WMoO₆ [Cmcm, No. 63], -4.5% biaxial strain in the (001) plane, other dimensions held / PBEsol / calculated band gap 0.32 eV